Simulation summary

Within PBEsol, intermetallic SrMgZnGa2 [I-4m2] (+1.5% equibiaxial strain in (110), other strain components zero) is found to have a lowest zone-center optical phonon frequency (negative if imaginary) of 88.43 1/cm.
InAlGa2TeSe3 [Cm] was studied in HSE06+D3(BJ), where its lowest zone-center optical phonon frequency (negative if imaginary) equals 48.04 1/cm.
intermetallic Ir2Ni [P-3m1] (-1% uniaxial strain parallel to [11-20]) was studied in PBEsol, where its lowest zone-center optical phonon frequency (negative if imaginary) equals 98.90 1/cm.
intermetallic Cu2Sn [Fm-3m] was studied in LDA, where its lowest zone-center optical phonon frequency (negative if imaginary) equals 131.8 1/cm.